Computed values

We ran PBEsol on HSE06 geometries on S on O's site next to a vacancy of Hf in monoclinic HfO2 [P21/c] (charge -1, spin 1/2, on the O site with 3 Hf at a mean 2.08 Å, about C1 symmetry, nucleus: Hf with 6 O at 1.96 to 2.24 Å and 1 S at 2.77 Å, 2.77 Å from the atom with the most spin) (remark: this charge is never the stable one) and found that its N↑ − N↓ in the atom's Voronoi cell is 0.004 electrons. We ran r²SCAN on HSE06 geometries on a Ta-on-Hf substitution (Ta_Hf) in HfZrO₄ [Pc] (polar orthorhombic phase, Hf and Zr in alternate (001) planes, charge -1, spin 1, about C1 symmetry, nucleus: Zr with 7 O at 2.05 to 2.33 Å, 3.36 Å from the atom with the most spin) and found that its N↑ − N↓ in the atom's Voronoi cell is 0.050 electrons. We ran DD-PBE0 on HSE06 geometries on a Rh-on-Si substitution (Rh_Si) in 4H-SiC (4H polytype, charge -2, spin 3/2, on the hexagonal site of Si, about C3v symmetry, nucleus: Si with 4 C at 1.82 to 1.91 Å, 3.09 Å from the atom with the most spin, mean of 3 alike) and found that its N↑ − N↓ in the atom's Voronoi cell is 0.024 electrons. When a Pt-on-Ga substitution (Pt_Ga) in zinc-blende GaAs [F4̄3m] (charge -2, spin 1/2, about Cs symmetry, nucleus: Ga with 4 As at 2.42 to 2.47 Å, 3.89 Å from the atom with the most spin) is calculated with PBEsol on HSE06 geometries, the N↑ − N↓ in the atom's Voronoi cell is 0.019 electrons. We ran r²SCAN on HSE06 geometries on a defect pair of a Cl-on-O substitution and a Ta-on-Zr substitution (Cl_O–Ta_Zr) in monoclinic ZrO₂ [P2₁/c] (charge 0, spin 1, on the O site with 3 Zr at a mean 2.09 Å, about C1 symmetry, nucleus: Cl with 1 Ta at 2.36 Å, 2 Zr at 2.44 to 2.61 Å and 3 O at 2.65 to 2.71 Å, part of the defect, 2.36 Å from the atom with the most spin) and found that its N↑ − N↓ in the atom's Voronoi cell is 0.056 electrons. We ran r²SCAN on HSE06 geometries on Ag on Ge's site in diamond-cubic Ge [Fd-3m] (at the measured lattice, charge -2, spin 1/2, about Cs symmetry, nucleus: Ge with 4 Ge at 2.44 to 2.45 Å, 3.99 Å from the atom with the most spin, mean of 3 alike) (remark: probably depends on the cell's size; sensitive to the k-mesh) and found that its N↑ − N↓ in the atom's Voronoi cell is 0.021 electrons. We ran PBEsol on HSE06 geometries on S on O's site next to interstitial O in alpha-quartz SiO2 [P3221] (charge -1, spin 1/2, about C1 symmetry, nucleus: Si with 4 O at 1.59 to 1.64 Å, 2.89 Å from the atom with the most spin) (remark: this charge is never the stable one) and found that its N↑ − N↓ in the atom's Voronoi cell is -0.001 electrons. When Pt on Si's site next to S on Si's site in diamond cubic Si [Fd-3m] (charge -1, spin 1/2, about Cs symmetry, nucleus: Si with 1 S at 2.20 Å and 3 Si at 2.32 to 2.39 Å, 3.73 Å from the atom with the most spin, mean of 2 alike) is calculated with DD-PBE0 on HSE06 geometries (remark: this charge is never the stable one), the N↑ − N↓ in the atom's Voronoi cell is 0.012 electrons. We ran r²SCAN on HSE06 geometries on a Ti-on-La substitution (Ti_La) in hexagonal La₂O₃ (charge +2, spin 1/2, about Cs symmetry, nucleus: La with 7 O at 2.31 to 2.69 Å, 2.67 Å from the atom with the most spin) and found that its N↑ − N↓ in the atom's Voronoi cell is 0.011 electrons. When a Ru-on-Al substitution (Ru_Al) in w-AlN (charge -1, spin 1, about C3v symmetry, nucleus: Ru with 4 N at 2.11 to 2.13 Å, part of the defect and with the most spin) is calculated with DD-PBE0 on HSE06 geometries (remark: the ground state is unsure), the N↑ − N↓ in the atom's Voronoi cell is 1.465 electrons. We ran DD-PBE0 on HSE06 geometries on a Hg-on-Si substitution (Hg_Si) in beta-Si₃N₄ (charge +1, spin 3/2, about C1 symmetry, nucleus: Si with 4 N at 1.71 to 1.74 Å, 1.74 Å from the atom with the most spin, the higher in isotropic coupling's size of 2 such) (remark: the ground state is unsure) and found that its N↑ − N↓ in the atom's Voronoi cell is 0.000 electrons. We ran r²SCAN on HSE06 geometries on an Au-on-Ga substitution (Au_Ga) in α-GaN (charge 0, spin 1, about Cs symmetry, nucleus: Au with 4 N at 2.12 to 2.20 Å, part of the defect and with the most spin) (remark: the ground state is unsure) and found that its N↑ − N↓ in the atom's Voronoi cell is 0.614 electrons. When a Cu-on-Y substitution (Cu_Y) in C-type Y₂O₃ (charge +1, spin 1/2, on the Y site with 6 O at a mean 2.28 Å, about C1 symmetry, nucleus: Y with 6 O at 2.21 to 2.37 Å, 2.37 Å from the atom with the most spin) is calculated with r²SCAN on HSE06 geometries, the N↑ − N↓ in the atom's Voronoi cell is -0.005 electrons. We ran HSE06 hybrid DFT on a defect pair of a N-on-O substitution and a N-on-O substitution (N_O–N_O) in rutile SnO₂ [P4₂/mnm] (charge -1, spin 1/2, about Cs symmetry, nucleus: Sn with 5 O at 2.04 to 2.09 Å and 1 N at 2.10 Å, 2.1 Å from the atom with the most spin) and found that its N↑ − N↓ in the atom's Voronoi cell is -0.005 electrons, its s-projected spin magnetization within the atom's PAW sphere is -0.007 electrons, its Np↑ − Np↓ in the atom's PAW sphere is -0.008 electrons, its d contribution to the site's PAW-sphere spin magnetisation is 0.002 electrons and its Nf↑ − Nf↓ in the atom's PAW sphere is 0.003 electrons. We ran r²SCAN on HSE06 geometries on a vanadium interstitial in zinc-blende SiGe [F4̄3m] (an ordered alloy, charge +2, spin 3/2, about Td symmetry, nucleus: Ge with 4 Si at 2.40 to 2.46 Å and 1 V at 2.82 Å, 2.82 Å from the atom with the most spin, mean of 6 alike) and found that its N↑ − N↓ in the atom's Voronoi cell is 0.062 electrons. We ran DD-PBE0 on HSE06 geometries on a Tc-for-Ga substitution in zinc-blende gallium(III) phosphide (charge -1, spin 1/2, about C3v symmetry, nucleus: P with 4 Ga at 2.35 to 2.37 Å, 6.02 Å from the atom with the most spin, mean of 3 alike) and found that its N↑ − N↓ in the atom's Voronoi cell is 0.020 electrons.